According to r2SCAN+rVV10, the reaction CoCp2 → C10H9Co* + H* (by C-H scission; CoCp2 = bis(cyclopentadienyl)cobalt) at a full inhibitor layer of (dimethylamino)trimethylsilane (bound by SiMe3(NMe2) → SiC5H14N* + ½ H2; 1.9 per nm²), less one molecule per cell, on bare ruthenium(0001) (1.57 nm² supercell) (remark: not checked against measurements) has a reaction energy before product desorption, relative to the separated reactants of -2.09 eV.
At the rev-vdW-DF2//r2SCAN+rVV10 level, the reaction Si-H* + Ru(dmbd)(CO)3 → Si-Ru(CO)3(dmbd·H)* (Ru(dmbd)(CO)3 = tricarbonyl(2,3-dimethylbutadiene)ruthenium) on Si(100)(2×1) saturated with one OH/H pair per dimer (all OH on one side of the row) (1.18 nm² supercell) (remark: not checked against measurements) shows a reaction energy before product desorption, relative to the separated reactants of -0.28 eV.
According to optB88-vdW//r2SCAN+rVV10, the reaction Rh(acac)3 → C15H20O6Rh* + H* (by C-H scission; Rh(acac)3 = tris(acetylacetonato)rhodium) on bare copper(111) (1.48 nm² supercell) (remark: not checked against measurements) has a reaction energy before product desorption, relative to the separated reactants of -0.52 eV.
At the HSE06-D3(BJ)//r2SCAN+rVV10 level, the reaction Ru(EtCp)2 → Ru(EtCp)* + EtCp* (Ru(EtCp)2 = bis(ethylcyclopentadienyl)ruthenium) on bare a-HfO2 (1.19 nm² supercell) (remark: not checked against measurements; one patch of a glass that a learned potential made) shows a reaction energy with the products still adsorbed and the surface annealed, referenced to the separated reactants of -1.09 eV.
At the rev-vdW-DF2//r2SCAN+rVV10 level, the reaction AlH3(NMe3) → AlH3* + NMe3 (AlH3(NMe3) = trihydrido(trimethylamine)aluminium) at a full inhibitor layer of (dimethylamino)trimethylsilane (bound by SiMe3(NMe2) + H* → SiC3H9* + C2H7N; 2.8 per nm²) on non-crystalline SiO2 with 4.1 surface OH groups per square nanometer (1.45 nm² supercell) (remark: not checked against measurements; one patch of a glass that a learned potential made; the slab has a lower form) shows an overall energy change of reaction from isolated reactants to isolated products of 0.66 eV.
According to rev-vdW-DF2//r2SCAN+rVV10, the reaction [O]* + MoO2Cl2 → Cl* + [O]MoO2Cl* at a full inhibitor layer of butanoic acid (bound by nPrCOOH → C4H7O* + O* + ½ H2; 3.9 per nm²) on bare molybdenum(110) (1.54 nm² supercell) (remark: not checked against measurements; what leaves is a radical) has an overall energy change of reaction from isolated reactants to isolated products of 3.25 eV.
According to r2SCAN+rVV10, the reaction C4H9S* → C4H8 + SH* at a full inhibitor layer of butanethiol (bound by BuSH → C4H9S* + ½ H2; 5.4 per nm²) on bare platinum(111) (1.67 nm² supercell) (remark: this method missed its lab check on layers' densities and losses; the reference surface relaxed to a lower form) has a ΔE_rxn to the separated products of 1.25 eV.
According to optB88-vdW//r2SCAN+rVV10, the reaction Co(CO)3(NO) → O* + C3CoNO3* at a full inhibitor layer of aniline (bound by aniline → C6H6N* + ½ H2; 4.5 per nm²), less one molecule per cell, on clean TiN(100) surface (1.78 nm² supercell) (remark: not checked against measurements) has a reaction energy before product desorption, relative to the separated reactants of -1.67 eV.
According to rev-vdW-DF2//r2SCAN+rVV10, the reaction N-H* + Ru(EtCp)(NC4H4) → N-Ru(EtCp)* + pyrrole (Ru(EtCp)(NC4H4) = (ethylcyclopentadienyl)(pyrrolyl)ruthenium) on amorphous Si3N4 with 4.3 NH2 and 4.3 NH per 100 Å² of surface (1.16 nm² supercell) (remark: not checked against measurements; its edge-sharing tetrahedra may be unusually reactive; one patch of a glass that a learned potential made; the slab has a lower form) has a ΔE_r for non-interacting reactants going to non-interacting products, with the surface annealed of 0.66 eV.
At the optB88-vdW//r2SCAN+rVV10 level, the reaction C4H11O3Si* + H2 → Si(nBu)(OH)3 + H* at a full inhibitor layer of butyltrihydroxysilane (bound by Si(nBu)(OH)3 → SiC4H11O3* + ½ H2; 5.4 per nm²) on bare W(110) (1.48 nm² cell) (remark: r2SCAN+rVV10 missed its lab check on layers' densities and losses) shows a reaction energy before product desorption, relative to the separated reactants of 1.15 eV, an overall energy change of reaction from isolated reactants to isolated products of 2.51 eV, a ΔE_r for non-interacting reactants going to non-interacting products, with the surface annealed of 2.06 eV and a by-product desorption energy of 1.36 eV.
At the RPBE//r2SCAN+rVV10 level, the reaction C4H7O* + H2O → butanal + OH* at a full inhibitor layer of butanal (bound by butanal → C4H7O* + H*; 3.8 per nm²) on clean (001) surface of C54-type TiSi2 (1.57 nm² supercell) (remark: r2SCAN+rVV10 missed its lab check on layers' densities and losses; the slab has a lower form) shows a reaction energy before product desorption, relative to the separated reactants of -0.77 eV, an overall energy change of reaction from isolated reactants to isolated products of -0.88 eV and a by-product desorption energy of -0.11 eV.
According to r2SCAN+rVV10, the reaction O-H* + Ti(NMe2)4 → O-Ti(NMe2)3* + HNMe2 (Ti(NMe2)4 = tetrakis(dimethylamido)titanium) on model ruthenium native oxide, disordered RuO2 on Ru(0001), OH density 3.8 per nm² (1.57 nm² supercell) (remark: not checked against measurements; one patch of a glass that a learned potential made) has a reaction energy before product desorption, relative to the separated reactants of -3.72 eV.
At the rev-vdW-DF2//r2SCAN+rVV10 level, the reaction [C2H3O2]* + HfCl4 → Cl* + [C2H3O2]HfCl3* at a full inhibitor layer of acetic acid (bound by AcOH + OH* → C2H3O2* + H2O; 4.5 per nm²), less one molecule per cell, on hydroxylated monoclinic ZrO2(-111), with 4.5 bridging OH per nm² (1.33 nm² cell) (remark: not checked against measurements; in the adsorbed product the ligand only bridges to the surface) shows a reaction energy before product desorption, relative to the separated reactants of -2.10 eV.
According to optB88-vdW//r2SCAN+rVV10, the reaction Ru(EtCp)* + H2 → RuH* + EtCpH on AlN(0001), with NH2 on three in four of the top Al atoms and NH3 on the rest, carrying the product of N-H* + Ru(EtCp)(NC4H4) → N-Ru(EtCp)* + pyrrole (1.00 nm² supercell) (remark: not checked against measurements; the polar slab has an unscreened field; the precursor's own reaction is doubtful) has a reaction energy before product desorption, relative to the separated reactants of 1.02 eV, an overall energy change of reaction from isolated reactants to isolated products of 3.24 eV and a by-product desorption energy of 2.22 eV.
At the rev-vdW-DF2//r2SCAN+rVV10 level, the reaction Hf(NMe2)4 → C8H23HfN4* + H* (by C-H scission, on the surface's metal atoms; Hf(NMe2)4 = tetrakis(dimethylamido)hafnium) at a full inhibitor layer of bis(dimethylamino)dimethylsilane (bound by SiMe2(NMe2)2 → SiC4H12N* + C2H6N*; 1.3 per nm²) on clean c-TaN(100), distorted (1.54 nm² supercell) (remark: not checked against measurements; a product has no bond to the surface, and might desorb; its electronic state is in doubt; the ideal slab's distortion is peculiar to this cell) shows a reaction energy before product desorption, relative to the separated reactants of 0.29 eV.
According to HSE06-D3(BJ)//r2SCAN+rVV10, the reaction Ge-H* + MoF6 → Ge-MoF5* + HF on Ge(100)-(2×1):H with one H per dimer atom (1.28 nm² supercell) (remark: not checked against measurements) has an overall energy change of reaction from isolated reactants to isolated products of -0.19 eV.
At the r2SCAN+rVV10 level, the reaction O-H* + Ru(EtCp)2 → O-Ru(EtCp)* + EtCpH (Ru(EtCp)2 = bis(ethylcyclopentadienyl)ruthenium) at a full inhibitor layer of butylphosphonic acid (bound by BuPO3H2 → PC4H10O3* + H*; 2.8 per nm²) on wurtzite CoO(0001) with 5.7 bridging OH per nm² (a model of cobalt's native oxide) (1.40 nm² cell) (remark: not checked against measurements; other bonds change too) shows a reaction energy before product desorption, relative to the separated reactants of 1.83 eV.
At the RPBE//r2SCAN+rVV10 level, the reaction MoCl5 → MoCl4* + Cl* on bare tetragonal W2N(001), of the β-Mo2N type (1.46 nm² cell) (remark: not checked against measurements; its electronic state is in doubt; the slab has a lower form) shows a reaction energy with the products still adsorbed and the surface annealed, referenced to the separated reactants of -4.68 eV.
At the optB88-vdW//r2SCAN+rVV10 level, the reaction Ru(acac)2(CO)2 → Ru(acac)(CO)2* + acac* (Ru(acac)2(CO)2 = bis(acetylacetonato)dicarbonylruthenium) on amorphous TiO2 with 4.1 OH per nm² (1.46 nm² cell) (remark: not checked against measurements; one patch of a glass that a learned potential made) shows a reaction energy with the products still adsorbed and the surface annealed, referenced to the separated reactants of -1.16 eV.
According to r2SCAN+rVV10, the reaction O-H* + MoOCl4 → O-MoOCl3* + HCl on Si0.5Ge0.5(100) with Si–Ge dimers each carrying OH on the Si and H on the Ge, the OH alternating sides along the row (1.22 nm² supercell) (remark: not checked against measurements; one random arrangement of the alloy) has a reaction energy before product desorption, relative to the separated reactants of -1.05 eV, an overall energy change of reaction from isolated reactants to isolated products of -0.86 eV and a by-product desorption energy of 0.20 eV.
At the rev-vdW-DF2//r2SCAN+rVV10 level, the reaction [C5H4N]H* + MoO2Cl2 → [C5H4N]MoO2Cl* + HCl at a full inhibitor layer of pyridine (bound by pyridine → C5H4N* + H*; 2.0 per nm²) on amorphous MoO3 with 4.1 OH/nm² (model of the native oxide on Mo) (1.46 nm² supercell) (remark: not checked against measurements; a structure isn't fully relaxed; one patch of a glass that a learned potential made) shows an overall energy change of reaction from isolated reactants to isolated products of -0.56 eV.